Computed values

When GeIrS [P2₁/c] is calculated with HSE06 hybrid DFT, the calculated bandgap is 0.7 eV.